First-principles data

Formula; Case; Functional; Remark; Result
rock salt ZnO with Se on 8.33% of the anion sites; relaxed lattice, Zn48O44Se4 simulation cell; r²SCAN+rVV10; -; "effective coordination number of Zn 5.0; mean bond length of zinc atoms 2.109 Å; effective coordination number of O 5.3; mean bond length of oxygen atoms 2.105 Å; effective coordination number of Se 5.6; mean bond length of selenium atoms 2.494 Å"
(111)-oriented rock-salt MgO/ZnO superlattice; periodic 2/2 stack of cation planes, vanishing stress tensor, sp. gr. R-3m; r²SCAN+rVV10; not checked against measurements; "effective coordination number of Zn 6; maximum displacement d_max of Zn from its ideal site 0.02 Å; maximum displacement d_max of O from its ideal site 0.05 Å"
perovskite BaTiO3 with 1 Zn for Ti and 2 Ta for Ti in 8 formula units; lowest arrangement found, stress-free, space group Cm; r²SCAN+rVV10; not checked against measurements; "effective coordination number of Zn 6; maximum displacement d_max of Zn from its ideal site 0.04 Å; avg. bond distance for Ta 1.989 Å; minimum Ta bond distance d_min 1.932 Å; effective coordination number of Ta 5.9; maximum displacement d_max of Ta from its ideal site 0.06 Å"
calcium-doped ZnO, hexagonal BN-like polymorph with planarity enforced, 8.33% cation-site doping; epitaxially strained to the (0001) plane of the wurtzite phase at -2% biaxial strain, single Zn44Ca4O48 SQS; r²SCAN+rVV10; -; "effective coordination number of Zn 3.4; mean bond length of zinc atoms 1.890 Å; effective coordination number of Ca 4.7; mean bond length of calcium atoms 2.221 Å; effective coordination number of O 3.2; mean bond length of oxygen atoms 1.893 Å"
NaCl-type ZnS with Cd substituting 41.7% of the cations; σ = 0, single SQS configuration, Zn28Cd20S48; r²SCAN+rVV10; -; "effective coordination number of Zn 4.4; mean bond length of zinc atoms 2.432 Å; effective coordination number of Cd 5.4; mean bond length of cadmium atoms 2.674 Å; effective coordination number of S 4.5; mean bond length of sulfur atoms 2.512 Å"
Ga-substituted wurtzite Zn0.67Mg0.33O (cation-site fraction 4.17%) with compensating cation vacancies (cation-site fraction 2.08%); σ = 0, single SQS configuration, Zn29Mg16Ga2O48; r²SCAN+rVV10; -; "effective coordination number of Zn 4.0; mean bond length of zinc atoms 1.969 Å; effective coordination number of Mg 4.0; mean bond length of magnesium atoms 1.961 Å; effective coordination number of Ga 4.0; mean bond length of gallium atoms 1.862 Å"
rock salt ZnO with Na on 8.33% of the cation sites and Ga on 8.33% of the cation sites; stress-free, one quasi-random Zn40Na4Ga4O48 cell; r²SCAN+rVV10; -; "effective coordination number of Zn 5.8; mean bond length of zinc atoms 2.125 Å; effective coordination number of Ga 5.9; mean bond length of gallium atoms 2.015 Å; effective coordination number of Na 6.0; mean bond length of sodium atoms 2.260 Å"
Zr-substituted wurtzite ZnO (cation-site fraction 2.08%) with compensating cation vacancies (cation-site fraction 2.08%); σ = 0, single SQS configuration, Zn46ZrO48; r²SCAN+rVV10; -; "effective coordination number of Zn 4.0; mean bond length of zinc atoms 1.966 Å; effective coordination number of Zr 4.4; mean bond length of zirconium atoms 2.032 Å; effective coordination number of O 3.9; mean bond length of oxygen atoms 1.968 Å"
rock salt ZnO with Mn on 4.17% of the cation sites; stress-free, one quasi-random Zn46Mn2O48 cell; r²SCAN+rVV10; -; "effective coordination number of Zn 6.0; mean bond length of zinc atoms 2.128 Å; effective coordination number of Mn 6.0; mean bond length of manganese atoms 2.172 Å; effective coordination number of O 6.0; mean bond length of oxygen atoms 2.130 Å"